compound & system & theory & remark & height of Zr above the clean surface's top atoms [Å] & displacement of Zr from the lattice site [Å] & distance from Zr to the nearest Si [Å] & distance from Zr to the nearest Co [Å] & Bader charge of Zr [e] & largest displacement of a host atom [Å] \\
\hline
Zr in place of one Co atom 1.9 Å below the Co/Si-terminated CoSi2(110) surface & Zr relaxes off the site & rev-vdW-DF2 & a host atom moved far off its site & -0.68 & 1.25 & 2.71 & 3.26 & 1.32 & 1.35 \\